Computed values

CoCu2, (001)-cut slab, ~11 Å thick, outermost Cu replaced by Ru by DFT (PBEsol) -> density of states within about 0.2 eV of the Fermi level 1.044 states/eV per atom, spin polarisation near the Fermi level -14.75 %, largest spin moment on one atom 0.165 μB
Ti2NbN3 (I4/mmm) by r2SCAN+rVV10 -> density of states within about 0.2 eV of the Fermi level 0.428 states/eV per atom
NbWS4 (Cm), 2D form, 1-layer slab by DFT (PBEsol) -> density of states within about 0.2 eV of the Fermi level 0.459 states/eV per atom
MgAl5 (C2/m), (010) facet, 4.4 Å slab by DFT (r2SCAN) (remark: doubtful) -> density of states within about 0.2 eV of the Fermi level 0.392 states/eV per atom
D022-TiGa3 (I4/mmm) by DFT (PBEsol) -> density of states within about 0.2 eV of the Fermi level 0.356 states/eV per atom, mean Fermi velocity 5.552 10⁵ m/s
WMoN2 (P3m1) by DFT-LDA -> density of states within about 0.2 eV of the Fermi level 0.329 states/eV per atom, shear modulus (Hill average) 239.9 GPa, Young's modulus (Hill average) 602.9 GPa, elastic constant C11 691.2 GPa, elastic constant C12 261.6 GPa, elastic constant C13 243.6 GPa
ThCd3 (P6_3/mmc) by DFT (PBEsol) -> density of states within about 0.2 eV of the Fermi level 0.524 states/eV per atom, shear modulus (Hill average) 19.63 GPa, Young's modulus (Hill average) 54.34 GPa, elastic constant C11 97.57 GPa, elastic constant C12 77.16 GPa, elastic constant C13 56.50 GPa
MgSiTe3 (R3m), 2D form, number of layers: 3 by rVV10 -> density of states within about 0.2 eV of the Fermi level 0.483 states/eV per atom
InTe-II, (001) facet, 18.9 Å slab by revPBE -> density of states within about 0.2 eV of the Fermi level 0.460 states/eV per atom
GeSb2Se2Te2 (R-3m), (10-11) facet, 3.5 Å slab by DFT (PBEsol) -> density of states within about 0.2 eV of the Fermi level 0.450 states/eV per atom
AuPdSn2, (11-20)-cut slab, slab thickness of about 8 Å by DFT (r2SCAN) -> density of states within about 0.2 eV of the Fermi level 0.586 states/eV per atom
MnZnSe2 (P-3m1), (10-10) surface, 13.0 Å film by DFT (PBEsol) -> density of states within about 0.2 eV of the Fermi level 0.317 states/eV per atom, spin polarisation near the Fermi level 1.27 %, largest spin moment on one atom 4.060 μB